crystal  system  method  ⟨d⟩ of the stretching bonds [Å]  longitudinal interatomic force constant (Cartesian IFC) of the bond [eV/Å²]
OH-terminated α-cristobalite SiO2(101) with 4.9 single Si-OH groups per nm²  band of the Sn-O stretch of OH bonded to Sn (the lower in wavenumber of 2 such; one mode per cell) at the reacting site before the step Sn-O-H* + HfCl4 → Sn-O-HfCl3* + HCl (earlier: SnCl4 binds at O-H and loses Cl as HCl, then H2O replaces the grafted group's Cl with OH, releasing HCl (three times)), 1.6 nm² cell  r²SCAN+rVV10  1.988  15.7